DD-PBE0 on HSE06 geometries predicts that W on Si's site in 4H-SiC [P63mc] (4H polytype, charge 0, spin 1, on the quasi-cubic site of Si, about C3v symmetry, nucleus: C with 3 Si at 1.87 to 1.88 Å and 1 W at 2.07 Å, 2.07 Å from the atom with the most spin) has a ¹³C Fermi contact term a of -14.3 MHz, a dipolar part of the ¹³C hyperfine interaction, (A∥ − A_iso)/2 of -0.25 MHz and a spin-up minus spin-down electron count in the atom's Voronoi cell of 0.056 electrons.